When LaYAl2O6 [Imm2] (-4.5% uniaxial strain along [001]) is calculated with DFT (PBEsol), the strain energy E_s is 24.25 meV per atom and the tension-positive uniaxial stress is -16.36 GPa.

When rhombohedral Ba2BiTaO6 (-1% uniaxial strain along [0001]) is calculated with DFT (PBEsol), the strain energy E_s is 0.734 meV per atom and the tension-positive uniaxial stress is -1.364 GPa.

We ran DFT (PBE) on pyrochlore cadmium pyroantimonate (-1% biaxial strain in the (001) plane) and found that its strain energy E_s is 2.461 meV per atom and its ⟨σ_∥⟩ (tension positive) is -2.881 GPa.

When In2SbCl [Pmn21] (-1% uniaxial strain along [010]) is calculated with DFT (PBEsol), the strain energy E_s is 0.353 meV per atom and the tension-positive uniaxial stress is -0.396 GPa.

We ran PET-MAD-S 1.6 (machine-learned potential) on zircon-type hafnium orthosilicate (+2.4% uniaxial strain along [100]) and found that its strain energy E_s is 7.092 meV per atom and its tension-positive uniaxial stress is 8.482 GPa.

We ran PET-OMat-S (machine-learned potential) on Ti2VMoN2 [Imm2] (+1% uniaxial strain along [010]) and found that its strain energy E_s is 0.990 meV per atom and its tension-positive uniaxial stress is 2.544 GPa.

We ran SevenNet-0 (machine-learned potential) on Zn2SSe [R3m] (+0.8% uniaxial strain along [0001]) and found that its strain energy E_s is 0.400 meV per atom and its tension-positive uniaxial stress is 0.731 GPa.

We ran PET-OMat-S (machine-learned potential) on CoPt2Ni [P3m1] (+1.5% biaxial strain in the (0001) plane) and found that its strain energy E_s is 7.030 meV per atom and its ⟨σ_∥⟩ (tension positive) is 5.305 GPa.

We ran PBE+D3(BJ) on Ag3CuI4 [P-43m] (+2.4% biaxial strain in the (110) plane, other dimensions held) (remark: doubtful: it includes the strain energy of another functional's geometry) and found that its strain energy E_s is 23.94 meV per atom.

When SnOS [P213] (+1% uniaxial strain along [110]) is calculated with B3LYP (remark: doubtful: it includes the strain energy of another functional's geometry), the strain energy E_s is 0.028 meV per atom.

When BaAuInAs2 [P3m1] (+1.5% uniaxial strain along [0001]) is calculated with DFT (PBEsol), the strain energy E_s is 1.042 meV per atom and the tension-positive uniaxial stress is 0.910 GPa.

We ran DFT (PBE) on a nanosheet of HfSnSe2Te2 (+3% biaxial strain in its plane) (remark: doubtful) and found that its strain energy E_s is 12.80 meV per atom.

We ran DFT (PBEsol) on aluminium tantalate [C2/m] (-1.2% biaxial strain in the (001) plane) (remark: doubtful) and found that its strain energy E_s is 4.667 meV per atom.

When MgZn3O4 [P3m1] (-3% biaxial strain in the (0001) plane) is calculated with PET-MAD-S 1.6 (machine-learned potential), the strain energy E_s is 15.32 meV per atom and the ⟨σ_∥⟩ (tension positive) is -7.079 GPa.

We ran DFT (PBEsol) on Ge2Si3 [Cm] (-3% biaxial strain in the (010) plane) (remark: doubtful) and found that its strain energy E_s is 22.97 meV per atom.

We ran rev-vdW-DF2 on MgZnO2 [R-3m] (-1.5% biaxial strain in the (0001) plane) and found that its strain energy E_s is 4.529 meV per atom and its ⟨σ_∥⟩ (tension positive) is -5.390 GPa.

We ran DFT (PBEsol) on BaSnZr2O6 [Pmm2] (+1% biaxial strain in the (001) plane) and found that its strain energy E_s is 2.146 meV per atom and its ⟨σ_∥⟩ (tension positive) is 2.358 GPa.

When Bi3Se4 [R-3m] (+0.8% uniaxial strain along [1-100]) is calculated with GFN1-xTB (tight binding), the strain energy E_s is -9.857 meV per atom and the tension-positive uniaxial stress is -1.804 GPa.

We ran DFT (PBEsol) on tetragonal rutile stannic oxide (-0.8% uniaxial strain along [001]) and found that its strain energy E_s is 0.772 meV per atom and its tension-positive uniaxial stress is -2.491 GPa.

We ran Buckingham (force field) on titania(B) (-1.2% biaxial strain in the (010) plane) and found that its strain energy E_s is 4.272 meV per atom and its ⟨σ_∥⟩ (tension positive) is -4.869 GPa.

When Rb6GaAlO6 [Cm] (-2.4% biaxial strain in the (001) plane) is calculated with DFT (PBE), the strain energy E_s is 3.427 meV per atom and the ⟨σ_∥⟩ (tension positive) is -1.022 GPa.

When TiMoTe4 [P-3m1] (-2% biaxial strain in the (0001) plane) is calculated with rev-vdW-DF2 (remark: doubtful), the strain energy E_s is 7.144 meV per atom.

When vacancy-ordered double perovskite rubidium hexachlorostannate (+1.5% uniaxial strain along [110]) is calculated with MACE-MPA-0 (machine-learned potential), the strain energy E_s is 0.247 meV per atom and the tension-positive uniaxial stress is 0.165 GPa.

We ran PET-OMAD-S (machine-learned potential) on famatinite Cu3SbS4 (+2% biaxial strain in the (001) plane, other dimensions held) and found that its strain energy E_s is 7.318 meV per atom and its ⟨σ_∥⟩ (tension positive) is 2.970 GPa.

We ran MACE-MPA-0+D3(BJ) (machine-learned potential) on CaPbZrTiO6 [Pm] (+3% biaxial strain in the (010) plane, other dimensions held) and found that its strain energy E_s is 13.76 meV per atom and its ⟨σ_∥⟩ (tension positive) is 4.825 GPa.

We ran MACE-MPA-0 (machine-learned potential) on Sr2TiMoO6 [I4/m] (+2% biaxial strain in the (110) plane) and found that its strain energy E_s is 9.130 meV per atom and its ⟨σ_∥⟩ (tension positive) is 5.688 GPa.

We ran PET-OMat-S (machine-learned potential) on YGaN2 [P3m1] (+1.2% biaxial strain in the (0001) plane) and found that its strain energy E_s is 1.806 meV per atom and its ⟨σ_∥⟩ (tension positive) is 1.493 GPa.

We ran PBE+D3 on a sheet of MgPbO2 (-3% biaxial strain in its plane) and found that its strain energy E_s is 20.48 meV per atom and its avg. in-plane σ_2D (tension > 0) is -2.945 N/m.

When Bi3SbTe6 [R3m] (-1.5% biaxial strain in the (0001) plane, other dimensions held) is calculated with DFT-LDA, the strain energy E_s is 4.866 meV per atom and the ⟨σ_∥⟩ (tension positive) is -1.665 GPa.

We ran DFT (PBEsol) on Mg10TlIn [C2] (-2.4% biaxial strain in the (001) plane) (remark: doubtful) and found that its strain energy E_s is 6.245 meV per atom.

We ran MACE-MPA-0 (machine-learned potential) on PdAuAg6 [P4/mmm] (-2.4% biaxial strain in the (001) plane, other dimensions held) and found that its strain energy E_s is 14.23 meV per atom and its ⟨σ_∥⟩ (tension positive) is -5.828 GPa.

When 2H-silver indium oxide (-3% biaxial strain in the (0001) plane) is calculated with PET-OMAD-S+D3(BJ) (machine-learned potential), the strain energy E_s is 16.86 meV per atom and the ⟨σ_∥⟩ (tension positive) is -6.571 GPa.